Calculated properties

OH-terminated amorphous SiO₂ (4.1 OH nm⁻²), reaction AlMe2(OiPr) → AlC4H10O* + CH3* (AlMe2(OiPr) = isopropoxodimethylaluminium), cell footprint 1.45 nm²; r²SCAN+rVV10 (remark: one patch of a glass that a learned potential made; the slab has a lower form); dTS(C–Si) of the bond formed in the reaction: 2.14 Å; Si–O separation at the saddle point for the bond that breaks: 1.87 Å; lower bound on the magnitude of the imaginary vibrational frequency at the transition state: 137 cm⁻¹
otherwise H-covered 4H-SiC(0001), reaction C3H8(g) → CH(CH3)2* + H* (dissociative adsorption) at two neighbouring top atoms (bare Si and bare Si), 0.98 nm² cell; r²SCAN+rVV10; d(C–Si) at the TS (bond formed): 2.23 Å; d(H–Si) at the TS (bond formed): 2.05 Å; R(C-H) in the transition-state geometry, bond broken: 1.35 Å; lower bound on the imaginary vibrational wavenumber of the transition state: 1011 cm⁻¹